Calculated properties

compound & space group & case & method & remark & result & measured \\
\hline
Sr2CoZnO2Se2 & P3m1 & -0.5% uniaxial strain along [11-20] & r2SCAN+rVV10 & not the ground state & theoretical band gap 0.99 eV & - \\
monoclinic AlInSSe$_{2}$ & Cc, no. 9 & - & GGA-PBEsol & - & longitudinal speed of sound in a polycrystal 3.300 km/s; transverse speed of sound in a polycrystal 1.944 km/s; elastic Debye temperature 216.8 K & - \\
CsIrS2 & R3m & - & r2SCAN meta-GGA & - & mean electron mass 0.50 m_e & - \\
trigonal InGa$_{2}$Al$_{3}$Se$_{3}$S$_{3}$ & P31m, no. 157 & - & DFT-LDA & - & bulk modulus 36 GPa & - \\
tetragonal MgScNO & P4/mmm, no. 123 & - & r2SCANh & - & theoretical band gap 1.97 eV & - \\
trigonal Sr$_{3}$Ga$_{3}$Ge$_{2}$SbO$_{14}$ & P321, no. 150 & (0001)-plane biaxial strain: +3% & GW (G0W0 from r2SCAN) & - & theoretical band gap 5.36 eV & - \\
CuAl3 & Pm-3n & - & DFT-LDA & - & lowest optical phonon at the zone centre (negative if imaginary) 38.20 cm⁻¹ & - \\
Ca2ScN3 & Immm & - & MACE-MPA-0 (machine-learned potential) & - & bulk modulus 105 GPa & - \\
BP & R-3m & - & PBEsol on HSE06 bands + SOC & - & electron mobility at 300 K (mean over directions) 520.3 cm²/(V s); electron mobility at 300 K (in the basal plane) 432.7 cm²/(V s); electron mobility at 300 K (along c) 695.5 cm²/(V s) & BP (F-43m): electron mobility 40 cm²/(V s) (300 K); BP (zincblende, F-43m): electron mobility 120 cm²/(V s) (300 K, drift mobility), electron mobility 40 cm²/(V s) (300 K, approximate) \\
rhombohedral CdPb$_{3}$S$_{4}$ & R3m, no. 160 & under an applied pressure of 0.5 GPa & r2SCAN+rVV10 & - & theoretical band gap 0.99 eV & - \\
TiRhCo2 & P4/mmm & - & r2SCAN meta-GGA & - & density of states within about 0.4 eV of the Fermi level 1.121 states/eV per atom & - \\
cubic Ba$_{2}$InAsO$_{6}$ & Fm$\bar{3}$m, no. 225 & - & GGA-PBEsol & - & energy of formation -2.13 eV/atom & - \\
tetragonal Na$_{2}$LiSbS$_{4}$ & P$\bar{4}$2m, no. 111 & - & optB86b-vdW & doubtful & hole mass (harmonic mean over directions) 3.701 m_e & - \\
MgHgZn2Se4 & P3m1 & - & r2SCAN meta-GGA & - & energy of formation -0.82 eV/atom & - \\
triclinic Mn$_{3}$HgTe$_{4}$ & P1, no. 1 & under uniaxial strain of +3% in the [010] direction, other dimensions fixed & HSE12s & - & largest spin moment on one atom 4.740 μB; energy relative to the unstrained cell 6.054 meV/atom; uniaxial stress, positive in tension 1.900 GPa & - \\
ScAlN2 & P4/nmm & - & r2SCAN+D3(BJ) & - & energy of formation -1.79 eV/atom & - \\